Simulation summary

Q: What does PBEsol give for monoclinic ordered Si0.5Ge0.5 in P21/m (-2% biaxial strain in the (001) plane)?
A: The atomic volume is 21 Å3/atom.